Compound  Space group  Case  observed  Functional  Remark  ΔHf [eV atom⁻¹]
tetragonal Sr2NbRuO6  P4/mbm  -  -  DFT-LDA  -  -2.93
MnZnTe2  R3m  -  -  MACE-MPA-0 (machine-learned potential)  not the ground state  -0.32
TiCrAlC  P-6m2  P3m1 order with 0% unlike pairs  -  DFT-LDA  doubtful: it includes the strain energy of another functional's geometry  -0.48
tetragonal Pb2SeTe  P4/mmm  -  -  DFT (r2SCAN)  -  -0.56
orthorhombic LiGaVS4  Imma  -  -  SevenNet-l3i5 (machine-learned potential)  -  -0.81
tetragonal Sn2TiNbO6  P4/mmm  -  -  DFT (PBE)  -  -2.09
YSc7N8  Cmmm  -  -  SevenNet-0 (machine-learned potential)  -  -1.91
RuCoSi4  R-3m  -  -  DFT (PBE)  doubtful: it includes the strain energy of another functional's geometry  -0.35
trigonal TaMoS2Se2  P3m1  -  -  vdW-DF2  doubtful: it includes the strain energy of another functional's geometry  -0.74
trigonal Sn4Ta4C5Ge3  P3m1  -  -  DFT (r2SCAN)  doubtful: it includes the strain energy of another functional's geometry  0.40
trigonal TaMo2  P-3m1  -  -  MS2  doubtful: it includes the strain energy of another functional's geometry  -0.11
orthorhombic Ti2Ta2Si3Ge  Pmm2  -  -  DFT (PBE)  doubtful: it includes the strain energy of another functional's geometry  -0.35
rhombohedral HgZnSeTe  R3m  -  -  LAK  doubtful: it includes the strain energy of another functional's geometry  -0.32
SrAg2BiP  I4mm  -  -  DFT-LDA  doubtful: it includes the strain energy of another functional's geometry  -0.35
orthorhombic Ni3Cu3Sn2  Pmm2  -  -  r2SCAN+rVV10  doubtful: it includes the strain energy of another functional's geometry  -0.08
monoclinic Cd3ZnTe4  Cm  -  -  DFT-LDA  -  -0.36
tetragonal ScAlAs2  I41/amd  -  -  MACE-MPA-0 (machine-learned potential)  -  -0.70
CsCl-type CoSi  Pm-3m  -  CoSi (FeSi type, P213): formation enthalpy = -24 kcal/mol  PW91  -  -0.34
GaTe  F-43m  -  GaTe (C2/m): formation enthalpy = -78.8 kJ/mol (298 K, calorimetry)  rev-vdW-DF2  -  -0.02
trigonal MgCdTe2  P3m1  -  -  PET-OMat-S+D3(BJ) (machine-learned potential)  -  -0.58
tetragonal NaLaTi2O6  P4/mmm  -  -  DFT-LDA  doubtful: it includes the strain energy of another functional's geometry  -3.38
tetragonal BaPbNb2O6  P4mm  -  -  MACE-MPA-0 (machine-learned potential)  -  -2.48
tetragonal HfCoNiSi2  I-4m2  -  -  DFT (PBE)  doubtful: it includes the strain energy of another functional's geometry  -0.72
rhombohedral SrCd3O4  R-3m  -  -  DFT (PBEsol)  -  -1.50